## IrGe2 (Pnnm)
DFT-HSE06 results
theoretical band-gap energy: 0.00 eV

## CsTlBa2Br6 (#146)
WC results
formation enthalpy: -2.07 eV atom⁻¹

## Ta2CoAl3 (#166)
DFT-HSE06 results
formation enthalpy: -0.35 eV atom⁻¹

## Sr2MgAlIn2 (#8), +2.25% uniaxial strain along [010]
PET-OMAD-S (machine-learned potential) results
softest optical mode frequency at q = 0 (negative if unstable): 73.16 1/cm

## Ba3Ti2S7 (#139), at 1 GPa
PET-OMAD-S (machine-learned potential) results
volume: 23.1 A^3/atom

## BaCrNiAs2 (I-4m2), +3.6% biaxial strain in the (100) plane, other dimensions held
PET-OMat-S (machine-learned potential) results
remark: without LO-TO splitting
highest optical phonon frequency at Γ: 257 1/cm

## rhombohedral LaGaO3, at 10 GPa
DFT-PBEsol results
remark: without LO-TO splitting
highest optical phonon frequency at Γ: 761 1/cm

## TiIrRhPt (#47), +3% uniaxial strain along [100], other dimensions held
DFT-PBEsol results
theoretical band-gap energy: 0.00 eV

## SrAg2Al3 (P6/mmm)
optB88-vdW results
volume: 20.8 A^3/atom

## HfRu2Sb2 (#139)
DFT (LDA) results
formation enthalpy: 0.12 eV atom⁻¹

## Al3P2As (#21)
DFT (LDA) results
electron effective mass m*: 0.30 m0

## BeCu2Br3Cl (#8)
DFT-PBEsol results
volume: 22.0 A^3/atom